We ran r2SCAN on NbW3Mo (Fmm2) (+3% uniaxial strain along [010]) and found that its volume is 16.4 Å³ per atom.